DFT results

When UCr₂ (Fd-3m) is calculated with optPBE-vdW, the lowest optical phonon frequency at Γ (imaginary shown as negative) is 69.71 1/cm. We ran PET-OMat-S (machine-learned potential) on TaRhAuZn (I-4m2) and found that its lowest optical phonon frequency at Γ (imaginary shown as negative) is 102.8 1/cm. We ran PET-MAD-S 1.6 (machine-learned potential) on MgLu3Rh3Zn2 (Amm2) and found that its lowest optical phonon frequency at Γ (imaginary shown as negative) is 72.59 1/cm. When ordered RbZn₀.₅Cd₀.₅As (P-4m2) is calculated with PET-OMat-S (machine-learned potential), the lowest optical phonon frequency at Γ (imaginary shown as negative) is 32.69 1/cm. When W₃Pt₂Ni (P4/mmm) is calculated with DFT (PBEsol), the lowest optical phonon frequency at Γ (imaginary shown as negative) is 78.43 1/cm. When BeZnTe₂ (P-4m2) (ε_biax = +0.75% in the (001) plane) is calculated with DFT (PBEsol), the lowest optical phonon frequency at Γ (imaginary shown as negative) is 72.12 1/cm, the ε∞ (isotropic average) is 8.227 and the long-wavelength index of refraction (isotropic average) is 2.868. We ran DFT (PBEsol) on ScMnSi (P4/nmm) and found that its lowest optical phonon frequency at Γ (imaginary shown as negative) is 162.5 1/cm. When Ta₇Cr (I4/mmm) is calculated with MACE-MPA-0 (machine-learned potential), the lowest optical phonon frequency at Γ (imaginary shown as negative) is 79.20 1/cm. We ran hybrid DFT (HSE06) on CoPtNi₃Al₃ (P4mm) and found that its lowest optical phonon frequency at Γ (imaginary shown as negative) is 94.67 1/cm. When an atomically thin sheet of ScSbSe₃ (biaxial strain ε∥ = +1.6%) is calculated with DFT (LDA), the lowest optical phonon frequency at Γ (imaginary shown as negative) is 59.67 1/cm. When Ru₂NiCu₅ (C2/m) is calculated with PET-OMat-S (machine-learned potential), the lowest optical phonon frequency at Γ (imaginary shown as negative) is -78.50 1/cm. When dhcp aluminum (ε_biax = +2.25% in the (0001) plane) is calculated with PET-MAD-S 1.6 (machine-learned potential), the lowest optical phonon frequency at Γ (imaginary shown as negative) is 90.64 1/cm. When In₆NP₃As₂ (Pm) is calculated with MACE-MPA-0+D3(BJ) (machine-learned potential), the lowest optical phonon frequency at Γ (imaginary shown as negative) is 44.93 1/cm. When ordered MnSe₀.₂Te₀.₈ (I-4m2) is calculated with DFT (PBEsol) (remark: not the ground state), the lowest optical phonon frequency at Γ (imaginary shown as negative) is 30.75 1/cm. We ran DFT (r2SCAN) on lanthanum hafnate (La₂Hf₂O₇) (P2₁) (at the lattice parameters of La₂Ti₂O₇) and found that its lowest optical phonon frequency at Γ (imaginary shown as negative) is 37.18 1/cm, its ε∞ (isotropic average) is 4.471 and its long-wavelength index of refraction (isotropic average) is 2.115. We ran DFT (r2SCAN) on cesium cyanide (CsCN) (Pmmn) and found that its lowest optical phonon frequency at Γ (imaginary shown as negative) is 26.26 1/cm, its ε∞ (isotropic average) is 2.072 and its long-wavelength index of refraction (isotropic average) is 1.439.